At the PBEsol level, Hf3SiN4 in Pm-3m, cubic shows a Poisson's ratio (Hill average) of 0.288, a longitudinal speed of sound in a polycrystal of 5.947 km/s, a transverse speed of sound in a polycrystal of 3.244 km/s and an elastic Debye temperature of 480.1 K. At the PBEsol level, Cd3STe2 in I-4m2 shows a shear modulus (Hill average) of 14.68 GPa, a Young's modulus (Hill average) of 39.88 GPa, an elastic constant C11 of 72.84 GPa, an elastic constant C12 of 29.09 GPa and an elastic constant C13 of 40.80 GPa. According to LDA, CuAl in P213 has a calculated band gap of 0.00 eV. Experiment gives CuAl (body-centered orthorhombic) a band gap of 0 eV (metallic, no gap). According to r2SCAN, TiWC in P3m1, trigonal has a lattice constant a of 2.997 Å, a lattice constant c of 4.817 Å, a density of 10.80 g/cm³ and a mean distance to the nearest neighbour of 2.116 Å. According to PBEsol, CdBeSSe in P3m1, trigonal (remark: without LO-TO splitting) has a highest zone-center phonon frequency of 573 cm⁻¹. According to PBE+D3(BJ), 2H-tin disulfide (biaxially strained by -1.5% in the (0001) plane) has a mean electron effective mass of 0.38 electron masses. According to MACE-MPA-0 (machine-learned potential), GaB2N2P in I-4m2, tetragonal has a volume of 9.6 Å³ per atom. At the PET-OMat-S (machine-learned potential) level, ordered Al0.25In0.75N in P-43m, cubic shows a formation energy of -0.30 eV per atom. At the PBEsol level, ordered AlAs0.5Sb0.5 in P-4m2, tetragonal (biaxially strained by -1% in the (001) plane) shows a lattice constant a of 4.141 Å, a lattice constant c of 5.979 Å, a density of 4.059 g/cm³, a mean distance to the nearest neighbour of 2.523 Å, a shortest distance from Al to its first shell of neighbours of 2.490 Å and a longest distance from Al to its first shell of neighbours of 2.620 Å. According to PET-OMAD-S (machine-learned potential), TiW2Al in P4/mmm, tetragonal has a lowest optical phonon at the zone centre (negative if imaginary) of 116.5 cm⁻¹. According to MACE-MPA-0 (machine-learned potential), NbSiC2 in P-4m2 has an elastic constant C44 of 36.85 GPa, a Poisson's ratio (Hill average) of 0.377, a longitudinal speed of sound in a polycrystal of 6.280 km/s, a transverse speed of sound in a polycrystal of 2.793 km/s and an elastic Debye temperature of 407.8 K. According to PBEsol, indium monotelluride in Fm-3m, cubic (under 6 GPa) (remark: without LO-TO splitting) has a highest zone-center phonon frequency of 118 cm⁻¹.